{"formula": "LaNi4Si2", "sg": "#140", "case": "(101) surface plane, 7.7 Å thick film", "xc": "r2SCAN+rVV10", "D(E) averaged from about 0.2 eV below to about 0.2 eV above EF [states/eV per atom]": 0.690}
{"formula": "RhNi3Si2", "sg": "#26", "case": "(010) surface plane, 13.8 Å thick film", "xc": "r2SCAN", "work function φ [eV]": 4.64}
{"formula": "Mn3Ge", "sg": "Pm-3n", "xc": "TM", "D(E) averaged from about 0.4 eV below to about 0.4 eV above EF [states/eV per atom]": 1.294, "spin polarization around the Fermi energy [%]": 47.58, "maximum atom-resolved spin moment [μ_B]": 1.379, "lab value": "Mn3Ge (hexagonal, P63/mmc): ordered moment 2 μB (for Mn, neutron diffraction)"}
{"formula": "FePt3Ga", "sg": "C2/c", "case": "(100) surface, 4.4 Å film", "xc": "PBEsol", "total magnetic moment per atom [μB/atom]": 0.78}
{"formula": "Ba2Se3", "sg": "#36", "case": "(010) surface plane, 17.6 Å thick film", "xc": "HSE12", "theoretical lowest direct band-gap energy E_dir [eV]": 2.667}
{"formula": "Y4N2Te3", "sg": "C2/m", "xc": "PBEsol", "volume per atom [Å³ per atom]": 25.0}
{"formula": "Ba2AgGa4Ge3", "sg": "P-4m2", "case": "neutral Ga-on-Ge antisite (5-fold site), 30-atom cell", "xc": "r2SCAN", "mean radial displacement of the defect's first coordination shell (positive outward) [angstrom]": -0.032, "maximum atomic displacement in the host lattice [angstrom]": 0.041}
{"formula": "Ta2Si", "sg": "#140", "case": "(100) surface plane, 9.2 Å thick film", "xc": "r2SCAN", "surface energy [J/m^2]": 3.38}